Calculated properties

Q: What does DFT (LDA) give for ordered HfGa₀.₅Al₀.₅ [#65] ((010) plane strained biaxially by +2%)?
A: The atomic volume is 17.8 Å³ per atom.

Task: estimate the PBE+D3(BJ) result for HfAsI [#156] ((0001) plane strained biaxially by +2%).
Answer: unit-cell edge length a 3.932 Å, c-axis lattice parameter 6.307 Å, volumetric mass density 7.479 g/cm^3, average nearest-neighbour interatomic distance 2.749 Å, shortest As–neighbor distance in the first coordination shell 2.610 Å and distance from As to its farthest first-shell neighbor 2.610 Å

Task: estimate the PW91 result for ordered Hf₀.₅Zr₀.₅O₂ [#115] ((001) plane strained biaxially by -0.8%).
Answer: calculated lowest direct bandgap 4.457 eV

Task: estimate the DFT-PBEsol result for Li4Fe3CoSe8 [R-3m].
Answer: volumetric mass density 5.608 g/cm^3, average nearest-neighbour interatomic distance 2.469 Å, unit-cell edge length a 7.093 Å, c-axis lattice parameter 18.06 Å and average Se-site bond length (6 nearest neighbors) 2.550 Å

Q: What does PBE+U give for K2Ag3FeO4 [Ibam]?
A: The atomic volume is 18.9 Å³ per atom.

Q: What does PBEsol+U give for SrMgNi₄O₈ [#119] (spins antiparallel between neighbouring (110) planes)?
A: The maximum spin magnetic moment on a single atom is 0.875 Bohr magnetons.

Q: What does SevenNet-0 (machine-learned potential) give for Ba₄CdO₅ [#139] (remark: without LO-TO splitting)?
A: The maximum zone-center phonon frequency (no LO-TO splitting) is 482 1/cm.

Q: What does DFT-PBE give for ErCoGe [#62]?
A: The formation energy from the elements is -0.68 eV atom⁻¹.